Computed values

Q: What does r²SCAN give for a (213̄4)-oriented surface of La₃YO₆ (#148)?
A: The ionization potential (IP) is 4.26 eV.

Task: estimate the r²SCAN+rVV10 with HSE06 band edges result for R-3m Ba3Nb2O8(0001) on Pnma SrCO3(001).
Answer: valence band discontinuity ΔE_v (positive if higher in Ba₃Nb₂O₈) 0.0465 eV and conduction band discontinuity ΔE_c (positive if higher in Ba₃Nb₂O₈) -0.166 eV